Computed values

[PBEsol] Si: silicon with 1 B and 1 P added, and 4 Si removed, structure d7d55f: energy from the start = -0.57 eV